crystal  space group  theory  avg. Bader vol. (La) [Å^3]  avg. Bader vol. (Se) [Å^3]  avg. Bader vol. (Br) [Å^3]
La6SeBr8  R-3  r²SCAN+rVV10  24.6  31.7  36.4